HSE06 predicts that Cl6H3K2Na (C2/m) has a volume of 28.6 Å³/atom.

PBEsol gives the point defect P_As in Th3P4-type As4Pa3 (site fraction 1/16) a density of states within about 0.4 eV of the Fermi level of 1.584 states/eV per atom.

HSE06 gives Pb substituting for Al in Nb2CuAl3 (R-3m) (1 in 12) a computed gap between filled and empty levels of 0.000 eV.

PBEsol+D3(BJ) predicts that α-copper(I) tetrabromoaluminate(101) surface (15.0 Å thick film) has an electron affinity of 2.96 eV.